DFT results

He bound to the Ni vacancy in cubic AlNi (space group Pm-3m) was studied in PBEsol on rescaled r2SCAN geometries (remark: not checked against measurements), where its log10 of the vacancy-to-host-atom ratio at which half of the helium is trapped at 100 °C equals -39.1, its log10 of the vacancy-to-host-atom ratio at which half of the helium is trapped at 400 °C equals -21.3 and its log10 of the vacancy-to-host-atom ratio at which half of the helium is trapped at 800 °C equals -13.1.

He bound to the Zr vacancy in orthorhombic ZrSi2 (space group Cmcm) was studied in DFT (r2SCAN) (remark: not checked against measurements), where its log10 of the vacancy-to-host-atom ratio at which half of the helium is trapped at 100 °C equals -32.6, its log10 of the vacancy-to-host-atom ratio at which half of the helium is trapped at 400 °C equals -18.5 and its log10 of the vacancy-to-host-atom ratio at which half of the helium is trapped at 800 °C equals -11.9.

He bound to the Ti vacancy in hexagonal AlTi2C (space group P6_3/mmc) was studied in RPBE on rescaled r2SCAN geometries (remark: not checked against measurements; the lone vacancy reconstructs, with one Al atom moved from its own site to a site of Ti), where its log10 of the vacancy-to-host-atom ratio at which half of the helium is trapped at 100 °C equals -24.8, its log10 of the vacancy-to-host-atom ratio at which half of the helium is trapped at 400 °C equals -14.0 and its log10 of the vacancy-to-host-atom ratio at which half of the helium is trapped at 800 °C equals -9.0.

Within PBEsol on rescaled r2SCAN geometries, He bound to the N vacancy in cubic WN (space group Pm-3m) (remark: not checked against measurements; a site further from the vacancy may bind it more) is found to have a log10 of the vacancy-to-host-atom ratio at which half of the helium is trapped at 100 °C of -1.7, a log10 of the vacancy-to-host-atom ratio at which half of the helium is trapped at 400 °C of -1.4 and a log10 of the vacancy-to-host-atom ratio at which half of the helium is trapped at 800 °C of -1.3.